DFT results

When Rb2H2Te(0 1 0) surface (C2/c, monoclinic) (11.8 Å thin film) is calculated with DFT-LDA, the theoretical smallest direct gap is 2.148 eV.
We ran HISS on Ba2InO3Cl (P4/nmm) and found that its theoretical smallest direct gap is 4.977 eV.